Calculated properties

GaAlO3 [No. 148], (0001) facet, thickness t = 17.7 Å | DFT (PBE) (remark: doubtful: it includes the strain energy of another functional's geometry) | E_surf: 1.3 J m⁻²
rh-In2O3, (0001) facet, thickness t = 7.2 Å | MACE-MPA-0 (machine-learned potential) | E_surf: 1.1 J m⁻²
L12 ScPt3 [Pm-3m], (111) surface, 4.6 Å film | CHGNet 0.3.0 (machine-learned potential) | E_surf: 1.0 J m⁻²
beta-Ga2Se3 [No. 9], (010) facet, thickness t = 11.7 Å | PET-OMat-S (machine-learned potential) | E_surf: 0.3 J m⁻²